Calculated properties

polar o-HfO2 with 3.12% of the cations replaced by Ba and 1.56% of the O sites left vacant as compensation, (001) film with εxx = εyy = 0% in the film plane, one quasirandom Hf31BaO63 supercell, monodomain, index 1 for the long axis, index 3 for the polarization direction relative to fluorite | r²SCAN+rVV10 (remark: not checked against measurements) | elastic stiffness coefficient c11 (Voigt notation): 387 GPa | elastic stiffness coefficient c22 (Voigt notation): 379 GPa | elastic stiffness coefficient c33 (Voigt notation): 381 GPa | elastic stiffness coefficient c23 (Voigt notation): 123 GPa | elastic stiffness coefficient c13 (Voigt notation): 112 GPa | elastic stiffness coefficient c12 (Voigt notation): 144 GPa
La- and F-doped o-ZrO2 (Pca2₁), La on 6.25% of cation sites and F on 3.12% of anion sites, no applied stress, random alloy modelled by one Zr30La2O62F2 SQS, single-domain, axis convention: 1 the longest axis, 3 parallel to P on the fluorite-referenced branch | r2SCAN (remark: not checked against measurements) | elastic stiffness coefficient c11 (Voigt notation): 310 GPa | elastic stiffness coefficient c22 (Voigt notation): 366 GPa | elastic stiffness coefficient c33 (Voigt notation): 363 GPa | elastic stiffness coefficient c23 (Voigt notation): 128 GPa | elastic stiffness coefficient c13 (Voigt notation): 97 GPa | elastic stiffness coefficient c12 (Voigt notation): 125 GPa
polar orthorhombic (Pca21) ZrO2 with uncompensated vacancies on 3.12% of the O sites, stress-free, Zr32O62 cell, single domain, axis 1 the long one and 3 along the polarization as counted from fluorite | r2SCAN (remark: not checked against measurements) | elastic stiffness coefficient c11 (Voigt notation): 353 GPa | elastic stiffness coefficient c22 (Voigt notation): 371 GPa | elastic stiffness coefficient c33 (Voigt notation): 344 GPa | elastic stiffness coefficient c23 (Voigt notation): 118 GPa | elastic stiffness coefficient c13 (Voigt notation): 103 GPa | elastic stiffness coefficient c12 (Voigt notation): 139 GPa
Pca2₁ Hf0.5Zr0.5O2 with 12.5% Ti on the cation sites, (111) film with εxx = εyy = 0% in the film plane, one quasirandom Hf14Zr14Ti4O64 supercell, monodomain, index 1 for the long axis, index 3 for the polarization direction relative to fluorite | r2SCAN (remark: not checked against measurements) | elastic stiffness coefficient c11 (Voigt notation): 241 GPa | elastic stiffness coefficient c22 (Voigt notation): 370 GPa | elastic stiffness coefficient c33 (Voigt notation): 367 GPa | elastic stiffness coefficient c23 (Voigt notation): 107 GPa | elastic stiffness coefficient c13 (Voigt notation): 48 GPa | elastic stiffness coefficient c12 (Voigt notation): 82 GPa
polar orthorhombic ZrO2 containing Sn on 3.12% of cation sites and uncompensated V_O on 1.56% of O sites, no applied stress, random alloy modelled by one Zr31SnO63 SQS, single-domain, axis convention: 1 the longest axis, 3 parallel to P on the fluorite-referenced branch | LDA (remark: not checked against measurements) | elastic stiffness coefficient c11 (Voigt notation): 382 GPa | elastic stiffness coefficient c22 (Voigt notation): 366 GPa | elastic stiffness coefficient c33 (Voigt notation): 357 GPa | elastic stiffness coefficient c23 (Voigt notation): 123 GPa | elastic stiffness coefficient c13 (Voigt notation): 118 GPa | elastic stiffness coefficient c12 (Voigt notation): 152 GPa
Zn-Hf co-doped wurtzite GaN with 25% Zn and 25% Hf on the cation sites, fully relaxed, single Ga24Zn12Hf12N48 SQS, single domain | r²SCAN+rVV10 (remark: not checked against measurements) | elastic stiffness coefficient c11 (Voigt notation): 271 GPa | elastic stiffness coefficient c12 (Voigt notation): 137 GPa | elastic stiffness coefficient c13 (Voigt notation): 123 GPa | elastic stiffness coefficient c33 (Voigt notation): 206 GPa | elastic stiffness coefficient c44 (Voigt notation): 72 GPa
wurtzite GaN with Dy on 16.7% of the cation sites, stress-free, one quasi-random Ga40Dy8N48 cell, single domain | LDA (remark: not checked against measurements) | elastic stiffness coefficient c11 (Voigt notation): 291 GPa | elastic stiffness coefficient c12 (Voigt notation): 136 GPa | elastic stiffness coefficient c13 (Voigt notation): 118 GPa | elastic stiffness coefficient c33 (Voigt notation): 289 GPa | elastic stiffness coefficient c44 (Voigt notation): 75 GPa
polar orthorhombic (Pca21) ZrO2 with Te on 12.5% of the cation sites, stress-free, one quasi-random Zr28Te4O64 cell, single domain, axis 1 the long one and 3 along the polarization as counted from fluorite | HSE06 (remark: not checked against measurements) | elastic stiffness coefficient c11 (Voigt notation): 316 GPa | elastic stiffness coefficient c22 (Voigt notation): 332 GPa | elastic stiffness coefficient c33 (Voigt notation): 345 GPa | elastic stiffness coefficient c23 (Voigt notation): 111 GPa | elastic stiffness coefficient c13 (Voigt notation): 95 GPa | elastic stiffness coefficient c12 (Voigt notation): 128 GPa
wurtzite Zn0.67Mg0.33O doped with La (12.5% of cation sites), charge-compensated by cation vacancies (6.25% of cation sites), fully relaxed, single Zn23Mg16La6O48 SQS, single domain | r²SCAN+rVV10 (remark: not checked against measurements) | elastic stiffness coefficient c11 (Voigt notation): 149 GPa | elastic stiffness coefficient c12 (Voigt notation): 88 GPa | elastic stiffness coefficient c13 (Voigt notation): 79 GPa | elastic stiffness coefficient c33 (Voigt notation): 155 GPa | elastic stiffness coefficient c44 (Voigt notation): 33 GPa
wurtzite GaN with La on 33.3% of the cation sites, (0001) film at +3% biaxial strain, one quasi-random Ga32La16N48 cell, single domain | LDA (remark: not checked against measurements) | elastic stiffness coefficient c11 (Voigt notation): 157 GPa | elastic stiffness coefficient c12 (Voigt notation): 88 GPa | elastic stiffness coefficient c13 (Voigt notation): 97 GPa | elastic stiffness coefficient c33 (Voigt notation): 205 GPa | elastic stiffness coefficient c44 (Voigt notation): 46 GPa
polar o-Hf0.5Zr0.5O2 with 6.25% of the cations replaced by La and 1.56% of the O sites left vacant as compensation, (001) film with εxx = εyy = -2% in the film plane, one quasirandom Hf15Zr15La2O63 supercell, monodomain, index 1 for the long axis, index 3 for the polarization direction relative to fluorite | PBEsol (remark: not checked against measurements) | elastic stiffness coefficient c11 (Voigt notation): 399 GPa | elastic stiffness coefficient c22 (Voigt notation): 351 GPa | elastic stiffness coefficient c33 (Voigt notation): 383 GPa | elastic stiffness coefficient c23 (Voigt notation): 139 GPa | elastic stiffness coefficient c13 (Voigt notation): 136 GPa | elastic stiffness coefficient c12 (Voigt notation): 174 GPa
polar orthorhombic (Pca21) HfO2 with V on 12.5% of the cation sites and compensating vacancies on 3.12% of the cation sites, stress-free, one quasi-random Hf27V4O64 cell, single domain, axis 1 the long one and 3 along the polarization as counted from fluorite | r2SCAN (remark: not checked against measurements) | elastic stiffness coefficient c11 (Voigt notation): 235 GPa | elastic stiffness coefficient c22 (Voigt notation): 340 GPa | elastic stiffness coefficient c33 (Voigt notation): 330 GPa | elastic stiffness coefficient c23 (Voigt notation): 116 GPa | elastic stiffness coefficient c13 (Voigt notation): 59 GPa | elastic stiffness coefficient c12 (Voigt notation): 101 GPa
AlN (wurtzite, P6_3mc), single-domain (0001) epitaxial film, -1% in-plane biaxial strain | r²SCAN+rVV10 (remark: not checked against measurements) | elastic stiffness coefficient c11 (Voigt notation): 428 GPa | elastic stiffness coefficient c12 (Voigt notation): 156 GPa | elastic stiffness coefficient c13 (Voigt notation): 109 GPa | elastic stiffness coefficient c33 (Voigt notation): 414 GPa | elastic stiffness coefficient c44 (Voigt notation): 119 GPa
polar orthorhombic (Pca21) ZrO2 with Y on 6.25% of the cation sites and compensating vacancies on 1.56% of the O sites, (001) film at -2% biaxial strain, one quasi-random Zr30Y2O63 cell, single domain, axis 1 the long one and 3 along the polarization as counted from fluorite | r²SCAN+rVV10 (remark: not checked against measurements) | elastic stiffness coefficient c11 (Voigt notation): 419 GPa | elastic stiffness coefficient c22 (Voigt notation): 379 GPa | elastic stiffness coefficient c33 (Voigt notation): 400 GPa | elastic stiffness coefficient c23 (Voigt notation): 143 GPa | elastic stiffness coefficient c13 (Voigt notation): 137 GPa | elastic stiffness coefficient c12 (Voigt notation): 194 GPa
polar o-ZrO2 with 3.12% of the cations replaced by Ba and 1.56% of the O sites left vacant as compensation, (001) film with εxx = εyy = +2% in the film plane, one quasirandom Zr31BaO63 supercell, monodomain, index 1 for the long axis, index 3 for the polarization direction relative to fluorite | r²SCAN+rVV10 (remark: not checked against measurements) | elastic stiffness coefficient c11 (Voigt notation): 235 GPa | elastic stiffness coefficient c22 (Voigt notation): 326 GPa | elastic stiffness coefficient c33 (Voigt notation): 325 GPa | elastic stiffness coefficient c23 (Voigt notation): 99 GPa | elastic stiffness coefficient c13 (Voigt notation): 66 GPa | elastic stiffness coefficient c12 (Voigt notation): 64 GPa
Mg-Zr co-doped wurtzite AlN with 8.33% Mg and 8.33% Zr on the cation sites, (0001) monodomain film, in-plane biaxial strain +3%, a single quasi-random Al40Mg4Zr4N48 configuration | r²SCAN+rVV10 (remark: not checked against measurements) | elastic stiffness coefficient c11 (Voigt notation): 311 GPa | elastic stiffness coefficient c12 (Voigt notation): 108 GPa | elastic stiffness coefficient c13 (Voigt notation): 114 GPa | elastic stiffness coefficient c33 (Voigt notation): 215 GPa | elastic stiffness coefficient c44 (Voigt notation): 122 GPa
Ca-Si co-doped wurtzite AlN with 25% Ca and 25% Si on the cation sites, fully relaxed, single Al24Ca12Si12N48 SQS, single domain | PBEsol (remark: not checked against measurements) | elastic stiffness coefficient c11 (Voigt notation): 255 GPa | elastic stiffness coefficient c12 (Voigt notation): 119 GPa | elastic stiffness coefficient c13 (Voigt notation): 106 GPa | elastic stiffness coefficient c33 (Voigt notation): 249 GPa | elastic stiffness coefficient c44 (Voigt notation): 80 GPa
Li-Hf co-doped wurtzite AlN with 8.33% Li and 16.7% Hf on the cation sites, fully relaxed, single Al36Hf8Li4N48 SQS, single domain | HSE06 (remark: not checked against measurements) | elastic stiffness coefficient c11 (Voigt notation): 311 GPa | elastic stiffness coefficient c12 (Voigt notation): 129 GPa | elastic stiffness coefficient c13 (Voigt notation): 120 GPa | elastic stiffness coefficient c33 (Voigt notation): 228 GPa | elastic stiffness coefficient c44 (Voigt notation): 98 GPa
Pca2₁ Hf0.5Zr0.5O2 with 6.25% Sn on the cation sites, (001) film with εxx = εyy = -2% in the film plane, one quasirandom Hf15Zr15Sn2O64 supercell, monodomain, index 1 for the long axis, index 3 for the polarization direction relative to fluorite | PBEsol (remark: not checked against measurements) | elastic stiffness coefficient c11 (Voigt notation): 434 GPa | elastic stiffness coefficient c22 (Voigt notation): 391 GPa | elastic stiffness coefficient c33 (Voigt notation): 403 GPa | elastic stiffness coefficient c23 (Voigt notation): 147 GPa | elastic stiffness coefficient c13 (Voigt notation): 135 GPa | elastic stiffness coefficient c12 (Voigt notation): 193 GPa
polar orthorhombic (Pca2_1) Hf0.5Zr0.5O2, La on 3.12% of cation sites, Y on 3.12% of cation sites, compensating O vacancies on 1.56% of O sites, no applied stress, random alloy modelled by one Hf15Zr15LaYO63 SQS, single-domain, axis convention: 1 the longest axis, 3 parallel to P on the fluorite-referenced branch | HSE06 (remark: not checked against measurements) | elastic stiffness coefficient c11 (Voigt notation): 348 GPa | elastic stiffness coefficient c22 (Voigt notation): 383 GPa | elastic stiffness coefficient c33 (Voigt notation): 384 GPa | elastic stiffness coefficient c23 (Voigt notation): 123 GPa | elastic stiffness coefficient c13 (Voigt notation): 102 GPa | elastic stiffness coefficient c12 (Voigt notation): 133 GPa
Lu-doped wurtzite Al0.67Sc0.33N with Lu on 16.7% of cation sites, fully relaxed, single Al24Sc16Lu8N48 SQS, single domain | r²SCAN+rVV10 (remark: not checked against measurements) | elastic stiffness coefficient c11 (Voigt notation): 270 GPa | elastic stiffness coefficient c12 (Voigt notation): 155 GPa | elastic stiffness coefficient c13 (Voigt notation): 136 GPa | elastic stiffness coefficient c33 (Voigt notation): 156 GPa | elastic stiffness coefficient c44 (Voigt notation): 104 GPa
polar o-HfO2 with 6.25% of the cations replaced by La and 1.56% of the O sites left vacant as compensation, (111) film with εxx = εyy = -2% in the film plane, one quasirandom Hf30La2O63 supercell, monodomain, index 1 for the long axis, index 3 for the polarization direction relative to fluorite | PBEsol (remark: not checked against measurements) | elastic stiffness coefficient c11 (Voigt notation): 390 GPa | elastic stiffness coefficient c22 (Voigt notation): 361 GPa | elastic stiffness coefficient c33 (Voigt notation): 368 GPa | elastic stiffness coefficient c23 (Voigt notation): 127 GPa | elastic stiffness coefficient c13 (Voigt notation): 132 GPa | elastic stiffness coefficient c12 (Voigt notation): 160 GPa
wurtzite AlN with Ca on 4.17% of the cation sites and O on 4.17% of the anion sites, stress-free, one quasi-random Al46Ca2N46O2 cell, single domain | HSE06 (remark: not checked against measurements) | elastic stiffness coefficient c11 (Voigt notation): 379 GPa | elastic stiffness coefficient c12 (Voigt notation): 140 GPa | elastic stiffness coefficient c13 (Voigt notation): 112 GPa | elastic stiffness coefficient c33 (Voigt notation): 345 GPa | elastic stiffness coefficient c44 (Voigt notation): 114 GPa
polar o-ZrO2 with 6.25% of the cations replaced by Gd and 1.56% of the O sites left vacant as compensation, (001) film with εxx = εyy = +2% in the film plane, one quasirandom Zr30Gd2O63 supercell, monodomain, index 1 for the long axis, index 3 for the polarization direction relative to fluorite | r2SCAN (remark: not checked against measurements) | elastic stiffness coefficient c11 (Voigt notation): 222 GPa | elastic stiffness coefficient c22 (Voigt notation): 341 GPa | elastic stiffness coefficient c33 (Voigt notation): 346 GPa | elastic stiffness coefficient c23 (Voigt notation): 110 GPa | elastic stiffness coefficient c13 (Voigt notation): 71 GPa | elastic stiffness coefficient c12 (Voigt notation): 66 GPa